{"formula": "zincblende GaAs", "sg": "F-43m", "case": "S dopant on an As site paired with a Ga antisite on the As site, charge +1, spin 1, about Cs symmetry, nucleus: Ga with 3 As at 2.44 to 2.47 Å and 1 Ga at 2.52 Å, 2.52 Å from the atom with the most spin", "xc": "PBEsol on HSE06 geometries", "remark": "the ground state is unsure; the isotropic part lacks core polarization", "isotropic ⁶⁹Ga hyperfine coupling a [MHz]": 108, "axial ⁶⁹Ga hyperfine coupling b (A∥ = a + 2b) [MHz]": 18.0}
{"formula": "monoclinic ZrO2", "case": "Ga dopant on a Zr site paired with an Al dopant on a Zr site, charge -1, spin 1/2, about C1 symmetry, nucleus: Ga with 4 O at 1.91 to 1.93 Å, part of the defect, 2.69 Å from the atom with the most spin", "xc": "DD-PBE0 on HSE06 geometries", "remark": "this charge is never the stable one; the isotropic part lacks core polarization", "isotropic ⁶⁹Ga hyperfine coupling a [MHz]": -31.5, "axial ⁶⁹Ga hyperfine coupling b (A∥ = a + 2b) [MHz]": -0.50}